crystal	space group	case	theory	strain energy Es [meV atom⁻¹]	average in-plane stress (tensile positive) [GPa]
Ca2MgN2	C2/m	+0.5% biaxial strain parallel to (001)	LDA	0.435	0.789